Calculated properties

compound  case  method  remark  interaction energy (0.15 Å apart) [eV]  interaction energy (0.2 Å apart) [eV]  interaction energy (0.25 Å apart) [eV]  interaction energy (0.3 Å apart) [eV]  interaction energy (0.35 Å apart) [eV]  interaction energy (0.4 Å apart) [eV]
pair of neutral P and Ca atoms in vacuum  lowest electronic state found, relative to the separated-atom limit  scalar-relativistic r2SCAN  not checked against measurements  10544.1  6046.7  3832.4  2642.4  1843.2  1301.1